Computed values

At the DFT-HSE06 level, Zr on Al's site next to interstitial H in wurtzite AlN (P63mc) (charge +1, spin 1/2, about Cs symmetry, nucleus: H with 2 Al at 2.01 Å, 4 N at 2.04 to 2.29 Å and 1 Zr at 2.09 Å, part of the defect and with the most spin) (remark: this charge is never the stable one) shows an isotropic ¹H hyperfine coupling a of 1029 MHz, an axial ¹H hyperfine coupling b (A∥ = a + 2b) of 3.89 MHz, a net spin on the atom (in its Voronoi cell) of 0.504 electrons, a net s spin on the atom (in its PAW sphere) of 0.270 electrons and a net p spin on the atom (in its PAW sphere) of 0.003 electrons.